formula & space group & method & result \\
\hline
AuPt & P-6m2, #187 & PET-OMAD-S (machine-learned potential) & lowest zone-center optical phonon frequency (negative if imaginary) 40.33 cm^-1 \\
Ni$_4$GeSi$_3$ & R3, #146 & DFT (PBEsol) & electronic density of states near the Fermi level (within about 0.2 eV) 0.359 states/eV per atom \\